Calculated properties

compound, space group, theory, remark, result
HgSn2Bi2, No. 12, r²SCAN+rVV10, -, ΔH_f 0.09 eV/atom
Zr4NiAg, P4/mcc, r2SCAN, -, Fermi-level density of states 1.04 per eV per atom
Cu5Zn2, No. 15, r2SCAN, -, Fermi-level density of states 0.24 per eV per atom
MgGaF6, No. 225, r2SCAN, "metallic, and in good metals electrons carry most of the heat", K/μ 2.83; P-wave velocity V_P 6.25 km/s; speed of sound (transverse waves) 3.07 km/s; average elastic wave velocity v_m 3.44 km/s; Debye temp. 424 K; minimal lattice thermal conductivity (k_min) 1.2 W/m·K